Simulation summary

Formula	Space group	Functional	Result
K2Sn2Se5 (potassium tin selenide)	C2/c, No. 15	HSE06	calculated direct band gap 1.83 eV; calculated band gap in the presence of spin-orbit coupling 1.63 eV
GeSc2Te4	C2/m, No. 12	r2SCANh	formation energy -1.04 eV per atom
BaNi3Si2	C2/m	r2SCAN	shear modulus 30 GPa; Young's modulus 79 GPa
Sb2SnTe4	R-3m, No. 166	vdW-DF-cx	magnetic moment 0.00 μB per atom
SrInF5 (strontium indium fluoride)	C2/c, No. 15	r2SCAN+rVV10	magnetic moment 0.00 μB per atom
ordered GeTe0.75S0.25(10-2)	P2/c, No. 13	r2SCAN+rVV10	surface energy γ 0.38 J/m2
CsWN2 (cesium tungsten nitride)	Fd-3m, No. 227	r2SCAN	formation energy -0.61 eV per atom
intermetallic La2YNi	Pnma, No. 62	r2SCAN	shear modulus 13 GPa; Young's modulus 35 GPa